First-principles data

[MACE-MPA-0 (machine-learned potential)] Zr₄InGeN₂ (space group P-6m2), neutral Ge-on-In antisite, supercell size: 32 atoms, reference: pure elements: defect formation enthalpy ΔH_f = 0.04 eV
[DFT-r2SCAN] In₅N₂As₂Sb (space group Cm), (010) surface plane, 8.0 Å thick film: VBM depth below vacuum = 4.96 eV
[DFT-r2SCAN] Sr₂PtZn₃Ge₄ (space group P-4m2), neutral vacancy on the Ge sublattice (site 1 of 3), 30-atom simulation cell: average nearest-neighbor outward relaxation at the defect site = 0.016 angstrom, maximum host-atom displacement Δr_max = 0.081 angstrom
[MGGAC] fluorite-type AuIn₂, (311) surface plane, 11.8 Å thick film: N(E) within ~0.2 eV of E_F = 0.443 states/eV per atom
[DFT-HSE06] Mn₂Co₃Ni₃ (space group P4mm), neutral N at an interstitial site, 32-atom simulation cell: total magnetization of the cell = 60.65 Bohr magnetons, highest spin magnetic moment among all atomic sites = 3.863 Bohr magnetons
[DFT-PBEsol] MgYSc₂O (space group P4/mmm): N(E) within ~0.4 eV of E_F = 0.799 states/eV per atom
[DFT-HSE06] Au2Al (space group Pnma), (100) surface, 13.6 Å film (remark: doubtful: it includes the strain energy of another functional's geometry): surface energy per unit area = 1.21 J m-2
[DFT-HSE06] Hf₄NiGe (space group I422): N(E) within ~0.2 eV of E_F = 0.817 states/eV per atom
[DFT-HSE06] Sr₄SbAsBr₂ (space group I-4m2): mean atomic volume = 35.0 Å³ per atom
[DFT-PBEsol] Ni2AgSn (space group Ama2): bulk modulus B_0 = 153 GPa
[SCAN] Ni₈B₃C (space group P422): N(E) within ~0.4 eV of E_F = 0.595 states/eV per atom
[DFT-r2SCAN] W4Pt5Cu (space group P4/mmm): mean atomic volume = 14.9 Å³ per atom